Simulation summary

Ag2In [No. 166] was studied in RPBE, where its calculated Eg equals 0.00 eV.

V2Pd2Ag [Cmcm] was studied in PBE, where its net spin moment equals 0.00 μB/atom.

CuSnO2 [No. 129] was studied in PBEsol, where its calculated Eg equals 0.00 eV.

berthierite (FeSb2S4) (+2.4% biaxial strain in the (001) plane) was studied in PET-OMAD-S (machine-learned potential), where its strain energy equals 7.213 meV/atom and its half-trace of the in-plane stress tensor (compression negative) equals 2.399 GPa.